DFT results

When HfNi4As4 (No. 6) is calculated with r2SCAN+rVV10, the net magnetization is 0.00 μB per atom. We ran r2SCAN on In2AlO4 (No. 11) and found that its net magnetization is 0.00 μB per atom. When P2S7 (No. 14) is calculated with r2SCAN+rVV10, the net magnetization is 0.00 μB per atom. We ran r2SCAN+rVV10 on BaIn2Bi2 (No. 166) and found that its net magnetization is 0.00 μB per atom.